First-principles data

Compound & Symmetry & Case & Theory & Remark & Result \\
\hline
Sr₂UCu₂S₅ & C2/m & (010) slab, 7.8 Å film & HSE12 & - & calculated E_gap 1.32 eV \\
In₂AlAs₃ & P6₃mc & (101̄0) slab, 10.9 Å film & DFT (PBEsol) & - & surface energy 0.51 J/m2 \\
Pt₂NiSi₄ & R3̄m & (112̄0) slab, 7.5 Å film & HISS & - & electronic density of states near the Fermi level (within about 0.2 eV) 0.290 states/eV per atom \\
CuSnBiTe₃ & P2₁/m & (010) slab, 8.5 Å film & sX-LDA & - & calculated E_gap 1.31 eV \\
Li₃AlGa₂O₆ & C2/m & neutral antisite Ga on the Li sublattice (site 2 of 2), 36-atom cell, from the pure elements & DFT (PBEsol) & - & E_f 5.43 eV \\
FePd₃ & P6₃/mmc & substitutional Cu on the Fe site, 1 in 6 & PET-OMat-S (machine-learned potential) & - & energy of substitution 0.10 eV \\
ordered Ga₀.₅Al₀.₅As₀.₇₅Sb₀.₂₅ & P3m1 & - & HSE06 hybrid DFT & - & calculated widest band gap in the vicinity of the Fermi level 0.692 eV; calculated occupied-unoccupied gap 0.692 eV \\
ScFe6Sn6 & P6/mmm & Bi substituting for Sn (site 3 of 3), 1 in 18 & SCAN+rVV10 & doubtful: it includes the strain energy of another functional's geometry & energy of substitution 0.74 eV \\
ordered Fe₃Ga₀.₂Al₀.₈ & P4/mmm & - & PET-OMat-S (machine-learned potential) & - & heat of formation -0.18 eV per atom \\
HfNb2Sb & Cmcm & Sn substituting for Sb, 25% Sn & LDA (VWN) & - & electronic density of states near the Fermi level (within about 0.4 eV) 0.755 states/eV per atom \\
4H-SnS2 & P63mc & Zn substituting for Sn, 1 in 8 & r²SCAN+rVV10 & - & net spin magnetization integrated over the cell 2 μ_B; max. atomic spin moment m_s 0.251 μ_B \\
Ge₅Si₄C & R3m & (112̄0) slab, 7.6 Å film & HISS & - & ionization potential (IP) 5.03 eV \\